Calculated properties

With harmonic transition-state theory on optB88-vdW//rev-vdW-DF2, we obtain for the surface reaction HCHO* → HCO* + H* over Mo(110) in the presence of 2.3 adsorbed acac groups per nm² (1.75 nm² cell, acac: acetylacetonate) (remark: the same calculation in rev-vdW-DF2 missed its lab check on clean surfaces' barriers; the layer rearranges into a higher form than its reference, and a lower one may exist; the layer has a lower arrangement that the search missed) a base-10 logarithm of the per-site reverse rate constant in s⁻¹ at 300 °C and unit coverages of 7.0.
Calculations on the reaction Ru(EtCp)2* + O* → Ru(cyclo[C(CHCH3)CHCHCHCH])(EtCp)* + OH* on Ru(10-11) with harmonic transition-state theory on r2SCAN+rVV10//rev-vdW-DF2 (remark: the same calculation in rev-vdW-DF2 missed its lab check on barriers; an adsorbate's ring lies on the surface, and has nearly left its metal; a lower path, on which other bonds change too, may exist; the barrier may be too low, as DFT didn't follow the whole path) yield a base-10 logarithm of the per-site reverse rate constant in s⁻¹ at 300 °C and unit coverages of -22.4.
With harmonic transition-state theory on RPBE//rev-vdW-DF2, we obtain for the reaction Ir(MeCp)(chd)* + O* → Ir(MeCp)* + cyclo[CH(O)CHCH2CH2CHCH]* on Ir(100) (chd: 1,3-cyclohexadiene) (remark: the path may rise further; the barrier may be far too high, as the path may not begin at the reactant's lowest pose; only an estimate, as no saddle converged) a base-10 logarithm of the per-site reverse rate constant in s⁻¹ at 300 °C and unit coverages of -9.2.
With harmonic transition-state theory on rev-vdW-DF2, we obtain for the reaction RhO(MeCp)* → RhO* + (MeCp)* on Rh(100) (remark: this method missed its lab check on barriers) a base-10 logarithm of the per-site reverse rate constant in s⁻¹ at 300 °C and unit coverages of 5.3.